Computed values

The (010) surface of MnFeGe in Pmmn (7.5 Å film) was studied in mBEEF, where its density of states within about 0.2 eV of the Fermi level equals 0.729 states/eV per atom, its spin polarisation near the Fermi level equals -45.23 % and its largest spin moment on one atom equals 4.027 μB.
Within DFT-r2SCAN, the (100) surface of Au8Al in C2/m (17.6 Å film) is found to have a density of states within about 0.2 eV of the Fermi level of 0.298 states/eV per atom.
The (001) surface plane of ordered CoSn0.5Ge0.5 in No. 14 (film thickness 5.4 Å) was studied in DFT-r2SCAN, where its density of states within about 0.2 eV of the Fermi level equals 0.457 states/eV per atom, its spin polarisation near the Fermi level equals -18.66 % and its largest spin moment on one atom equals 1.687 μB.
The (10-10) surface plane of Pd2Sn in No. 189 (film thickness 19.2 Å) was studied in BEEF-vdW, where its density of states within about 0.2 eV of the Fermi level equals 0.314 states/eV per atom.
Within HSEsol+SOC, TaSn2 in No. 181 is found to have a density of states within about 0.2 eV of the Fermi level of 0.401 states/eV per atom.
Within r2SCAN+rVV10, the (110) surface plane of HfPdAgIn in No. 216 (film thickness 7.0 Å) (remark: doubtful) is found to have a density of states within about 0.2 eV of the Fermi level of 0.714 states/eV per atom.
Within DFT-PBEsol, WCoGe in No. 189 is found to have a density of states within about 0.2 eV of the Fermi level of 1.135 states/eV per atom, a spin polarisation near the Fermi level of -19.98 % and a largest spin moment on one atom of 0.554 μB.
The (100) surface plane of RhPt8Pd2 in No. 12 (film thickness 13.6 Å) was studied in DFT (LDA), where its density of states within about 0.2 eV of the Fermi level equals 1.845 states/eV per atom.
Within vdW-DF3-opt1, the (100) surface of SrPdCuAsSb in P4/nmm (9.0 Å film) (remark: doubtful) is found to have a density of states within about 0.2 eV of the Fermi level of 0.389 states/eV per atom.
Within DFT-PBEsol, La2AgGa2 in P4/mbm is found to have a density of states within about 0.2 eV of the Fermi level of 0.932 states/eV per atom.
The (10-10) surface of Rh3Cu in R-3m (7.7 Å film) was studied in DFT-PBEsol, where its density of states within about 0.2 eV of the Fermi level equals 1.478 states/eV per atom.
Within DFT-PBEsol, the (010) surface plane of Ni3Si4 in No. 12 (film thickness 3.6 Å) is found to have a density of states within about 0.2 eV of the Fermi level of 0.417 states/eV per atom.
La2C2O in No. 15 was studied in DFT (LDA), where its density of states within about 0.2 eV of the Fermi level equals 0.352 states/eV per atom.
Within rev-vdW-DF2, the (100) surface plane of Zr4Ru in No. 87 (film thickness 11.7 Å) is found to have a density of states within about 0.2 eV of the Fermi level of 1.229 states/eV per atom.
Within DFT-PBEsol, PdNiP in P4/nmm is found to have a density of states within about 0.2 eV of the Fermi level of 0.654 states/eV per atom.
Within r2SCAN+rVV10, the (010) surface plane of Ir2Pt in No. 63 (film thickness 11.6 Å) is found to have a density of states within about 0.2 eV of the Fermi level of 1.014 states/eV per atom.
The (110) surface of NbPdGa in I4mm (8.2 Å film) was studied in TM, where its density of states within about 0.2 eV of the Fermi level equals 0.675 states/eV per atom.
Within HISS, the (001) surface plane of TiTa5 in No. 11 (film thickness 16.0 Å) is found to have a density of states within about 0.2 eV of the Fermi level of 1.019 states/eV per atom.
Within r2SCAN+SOC, the (101) surface plane of Ba4SnP in No. 123 (film thickness 4.6 Å) is found to have a density of states within about 0.2 eV of the Fermi level of 1.038 states/eV per atom.
YIr2GaSi in P4/nmm was studied in OFR2, where its density of states within about 0.2 eV of the Fermi level equals 0.571 states/eV per atom.
Within DFT-r2SCAN, the (11-20) surface of PdTe in R3m (5.5 Å film) is found to have a density of states within about 0.2 eV of the Fermi level of 0.486 states/eV per atom.
The (11-20) surface plane of NiCuSn2 in No. 164 (film thickness 8.0 Å) was studied in SCAN+rVV10, where its density of states within about 0.2 eV of the Fermi level equals 0.616 states/eV per atom.
Within r2SCAN+SOC, the (10-10) surface plane of MgYAu2 in No. 194 (film thickness 12.0 Å) (remark: doubtful) is found to have a density of states within about 0.2 eV of the Fermi level of 0.510 states/eV per atom.
The (110) surface plane of BaSr4Ca8 in No. 12 (film thickness 10.3 Å) was studied in optB88-vdW, where its density of states within about 0.2 eV of the Fermi level equals 1.455 states/eV per atom.